First-principles data

VZrTiN3 (P3m1), C substituting for N (next to 3 Ti and 3 V), 1 in 12; RPBE (remark: doubtful: it includes the strain energy of another functional's geometry); energy of substitution 1.03 eV
MgO6Zn5 (P3m1, no. 156), Al_Zn defect (site 2 of 5), on 1 of 15 sublattice sites; MACE-MPA-0 (machine-learned potential); energy of substitution -2.87 eV
AuCu3Sn4 (P2/m, no. 10), In_Sn defect (next to 2 Au and 4 Cu), on 1 of 16 sublattice sites; vdW-DF (remark: doubtful: it includes the strain energy of another functional's geometry); energy of substitution -0.11 eV
alpha-CTa2, P_C defect, on 1 of 9 sublattice sites; PET-OMAD-S (machine-learned potential); energy of substitution 1.49 eV
Ge2Pd2Sr (I4/mmm, no. 139), As_Ge defect, on 1 of 10 sublattice sites; PBEsol; energy of substitution -0.18 eV
Co7Ge6Zr4 (Im-3m, no. 229), Ta_Zr defect, on 1 of 8 sublattice sites; PBE; energy of substitution 1.39 eV
stannite-type Cu2HgSiTe4, Al_Si defect, on 1 of 4 sublattice sites; PBEsol; energy of substitution -0.85 eV
B20 CoSi, As_Si defect, on 1 of 16 sublattice sites; PBE (remark: doubtful: it includes the strain energy of another functional's geometry); energy of substitution 1.47 eV
AlC2Ti (R-3m, no. 166), S_C defect, on 1 of 14 sublattice sites; PBE; energy of substitution -2.08 eV
zinc-blende CdSe (F-43m), Al substituting for Cd, 1 in 16; PET-OMat-S+D3(BJ) (machine-learned potential); energy of substitution -0.32 eV
alpha-cristobalite GeO2, Si_Ge defect, on 1 of 8 sublattice sites; SevenNet-l3i5 (machine-learned potential); energy of substitution -3.44 eV
SeTeW (P-6m2, no. 187), P_Se defect, on 1 of 8 sublattice sites; MACE-MPA-0 (machine-learned potential) (remark: doubtful: it includes the strain energy of another functional's geometry); energy of substitution 0.98 eV